Computed values

V_Cr (q = 0) (site 1 of 2) in C14 Cr₂Hf (calculated in a cell of 36 atoms) was studied in DFT (r2SCAN), where its mean radial displacement of the defect's first coordination shell (positive outward) equals -0.022 Å and its greatest distance moved by any host atom equals 0.074 Å.